Compound	Symmetry	System	Functional	Remark	Result
CaIn2GeO6	R3	R3 order with 60% unlike pairs	MACE-MPA-0 (machine-learned potential)	-	volume 13 Å³/atom
Mn2Fe3Pt2Ni3	P4/mmm	-	v2-sregTM	doubtful	net moment 0.5 μB/atom